First-principles data

amorphous SiO<sub>2</sub> surface bearing 4.1 OH groups per nm², reaction O-H* + HfCp2Me2 → O-Hf(C5H5)2Me* + CH4 (HfCp2Me2 = bis(cyclopentadienyl)dimethylhafnium) at a full inhibitor layer of trimethoxy(propyl)silane (bound by Si(nPr)(OMe)3 + H* → SiC5H13O2* + CH4O; 2.8 per nm²), 1.45 nm² cell, gas at 10 Pa by transition-state theory on rev-vdW-DF2//r2SCAN+rVV10 (remark: not checked against measurements; from a constrained structure, not a true saddle; one patch of a glass that a learned potential made; the final products' energy is unknown; the slab has a lower form; with estimated vibrations) → log10(r<sub>net</sub> / s⁻¹) per site at 150 °C, competing reactions neglected -54.5, log10(r<sub>net</sub> / s⁻¹) per site at 250 °C, competing reactions neglected -44.4, log10(r<sub>net</sub> / s⁻¹) per site at 350 °C, competing reactions neglected -37.6